First-principles data

hexagonal MgCu3Ga2 (P6_3/mmc, no. 194), Ag_{Mg}, 1 out of 6 / DFT (r2SCAN) / density of states N(E) averaged over approximately EF ± 0.4 eV 0.260 states/eV per atom
tetragonal Nb4WCr3N4 (P4mm, no. 99), v_{Cr}[0] (site 3 of 3), cell size N_atoms = 48 / DFT (r2SCAN) / largest atomic shift in the host crystal 0.055 Å
tetragonal YScN2 (I4_1/amd, no. 141), (110) slab, film 13.3 angstroms in thickness / hybrid DFT (HSE06) / mean nearest-neighbour distance 2.197 Å / film thickness t from the outermost nuclear positions 11.64 Å / shortest interatomic distance 2.092 Å
tetragonal RhPt (I4_1/amd, no. 141) / HSE12s / density of states N(E) averaged over approximately EF ± 0.2 eV 1.141 states/eV per atom / average Fermi velocity 4.569 10⁵ m/s